Computed values

formula, space group, case, theory, remark, result
MoTaCN, "P-6m2, no. 187", -, r2SCAN, -, mean density of states in a window of roughly ±0.2 eV centred on EF 0.458 states/eV per atom; average vF 5.149 10⁵ m/s
Mo2W3, "C2/m, no. 12", -, PBEsol, -, mean density of states in a window of roughly ±0.2 eV centred on EF 0.519 states/eV per atom
NiAs-type TiS, -, "(10-10) slab, thickness t = 11.3 Å", PBE+rVV10L, -, mean density of states in a window of roughly ±0.2 eV centred on EF 0.880 states/eV per atom
SnAuNi2, "Fm-3m, no. 225", -, PBE, -, mean density of states in a window of roughly ±0.2 eV centred on EF 0.517 states/eV per atom; average vF 6.811 10⁵ m/s
RuSc3C4, "Immm, no. 71", -, LDA, -, mean density of states in a window of roughly ±0.2 eV centred on EF 0.359 states/eV per atom
Ni9Fe2Mn, "P-3m1, no. 164", "(0001) slab, thickness t = 12.1 Å", PBEsol, -, mean density of states in a window of roughly ±0.2 eV centred on EF 0.854 states/eV per atom; degree of spin polarisation around EF -54.15 %; maximum site-projected spin moment 3.021 Bohr magnetons
Mo2WTa, "Fm-3m, no. 225", "(110) slab, thickness t = 9.0 Å", LDA (VWN), doubtful, mean density of states in a window of roughly ±0.2 eV centred on EF 0.693 states/eV per atom
HgNa, -, "film with its surfaces parallel to the (001) planes, ≈8-Å-thick layer", r2SCAN, -, mean density of states in a window of roughly ±0.2 eV centred on EF 0.441 states/eV per atom